Q: What does r2SCAN meta-GGA give for the (3 1 1) surface of CuFe2Ni3 (Cmmm)?
A: The electron work function is 4.9 eV.

Q: What does r2SCAN meta-GGA give for BGaMg2O5 (C2/c)?
A: The density is 4.08 g cm⁻³ and the cohesion energy is 5.59 eV atom⁻¹.

Q: What does r²SCAN+U give for AlNiO2 (P2_1/m)?
A: The formation enthalpy is -2.2 eV atom⁻¹.

Q: What does r²SCAN+rVV10 give for I3Sn (R-3c)?
A: The plasma frequency for light polarized along a is 1.73 eV, the ħω_p,b is 1.73 eV, the plasma frequency along the c axis is 1.64 eV and the intraband plasma frequency maximised over crystal directions is 1.73 eV.

Q: What does r²SCAN+D4 give for Bi2GeS4 (R-3m)?
A: The magnetic moment per atom is 0.0 μ_B/atom.

Q: What does r²SCAN+rVV10 give for the (1 1 0) surface of AlAs4Ga7Sb4 (P2)?
A: The γ_surf is 0.8 J/m2.

Q: What does HSE06 hybrid DFT give for Cd3Cu9S13Sb3Sn (R3c)?
A: The formation enthalpy is -0.4 eV atom⁻¹.

Task: estimate the G0W0 from r²SCAN result for Au5CdSi (Cmcm).
Answer: hot-electron lifetime at 2 eV (G0W0) 13.2 fs, inelastic mean free path of electrons at 2 eV from one-shot GW 11.6 nm, inelastic mean free path of electrons at 5 eV from one-shot GW 2.5 nm, τh at 2 eV (G₀W₀) 16.7 fs and G0W0 hole inelastic mean free path at 2 eV 9.9 nm

Q: What does r2SCAN meta-GGA give for the (10-11) surface of C9CaN18Na12Sr2 (P-3m1) (remark: may be polar)?
A: The γ_surf is 0.7 J/m2.

Task: estimate the r²SCAN, for the best-conducting or the mean polarisation result for Ti6Ge2N9 (P-3m1).
Answer: energy of the first plasmon for the polarisation of highest conductivity or averaged over polarisations 2.07 eV

Q: What does r2SCAN meta-GGA give for the (0001) surface of hexagonal close-packed Al?
A: The γ_surf is 0.8 J/m2.
As measured, Al (Fm-3m) has a mean surface energy of 1.14 J/m² (in ultra high vacuum or helium).

Task: estimate the r2SCAN meta-GGA result for Ir2Mo (Pmmn).
Answer: V/N 15 A^3/atom

Task: estimate the r²SCANh result for Bi2O12Sr2Ti3Zn (Cm).
Answer: formation enthalpy -2.7 eV atom⁻¹

Q: What does r2SCAN meta-GGA give for Sc3Si5 (P-62m)?
A: The magnetic moment per atom is 0.0 μ_B/atom.

Q: What does r2SCAN meta-GGA give for the (2 0 -1) surface of C3Hf8N2 (C2/m)?
A: The γ_surf is 1.9 J/m2.

Q: What does HSE06 hybrid DFT give for AlBMg2O5 (Pbam)?
A: The theoretical electronic band gap is 7.3 eV.

Task: estimate the r²SCANh, of the electrons alone, at long wavelengths result for GaN6Ta3 (Cmc2_1).
Answer: birefringence δ 0.147 and refractive index 3.128

Task: estimate the r2SCAN meta-GGA result for Cs2Cu3F12Sn (P2_1/c).
Answer: theoretical electronic band gap 1.5 eV

Q: What does r²SCAN+rVV10 give for the (100) surface of BaGa4 (I4/mmm)?
A: The γ_surf is 0.9 J/m2.

Q: What does r2SCAN meta-GGA give for S6TaTi3 (R-3)?
A: The modulus of rigidity is 56 GPa and the Young's modulus (Y) is 139 GPa.

Q: What does r²SCAN with the gap of HSE06, with independent particles give for B2PS (P-3m1)?
A: The largest principal refractive index in the long-wavelength limit is 2.71 and the single-oscillator energy E0 is 6.6 eV.

Task: estimate the r2SCAN meta-GGA result for the (100) surface of cubic perovskite SrTaO3 (Pm-3m).
Answer: γ_surf 1.2 J/m2

Q: What does AMSET without the carriers' screening of phonons (r²SCAN's bands fitted to HSE06's, with spin-orbit coupling) give for Ru2TiSi (Fm-3m)?
A: The AMSET-calculated mobility at 900 K for a hole concentration of 10¹⁹ cm⁻³ is 91 cm² V⁻¹ s⁻¹.

Task: estimate the HSE06 with spin-orbit coupling result for PbGeTeSe (Pmn21).
Answer: CB-edge spin splitting Δc from HSE06 92 meV, energy gap Eg from the HSE06 hybrid functional with spin–orbit interaction 0.21 eV, HSE06 spin splitting at the valence band maximum 152 meV, HSE06+SOC band gap indirectness (E_dir − Eg) 0.20 eV and valley splitting energy at the top of the valence band with the HSE06 hybrid functional 0.000 meV